Computed values

Task: estimate the PBEsol ΔSCF on HSE06 geometries result for a Si atom (bonded to 4 Si at 2.35 to 2.36 Å; 9.5 Å into the Si from the interface) in a stack of SiO2/Si(110) stack (structure 2) (remark: atoms' shifts narrowly missed their lab check; one small model of the interface; the frozen core made Si's shifts 12% too large in test molecules).
Answer: Si 2p BE shift (reference: mean Si⁰ peak position inside the Si layer) 0.01 eV, Si 2p BE shift due to initial-state effects, relative to the average BE inside the Si 0.01 eV and total minus initial-state Si 2p core-level shift (both relative to the mean line inside the Si) 0.00 eV